First-principles data

When the wet-etch step in which aqueous HF₂⁻ breaks the W-O bond of the WO₃ cluster model WO₂(OH)-OWO₂OH (2 further explicit waters, etchant at 1 mol/L, a path on which the metal first binds the new group) is calculated with ωB97M-V/SMD//B3LYP-D4 (remark: this method missed its lab check; no saddle was found, so a constrained structure stands in for it; includes the metal's uptake of water; the metal may hold too few waters; forms with a further bridge, which can be much lower, were left out), the ΔEel of the W–O bond-breaking transition state TS3 vs. separated reactants is -132.6 kJ mol⁻¹.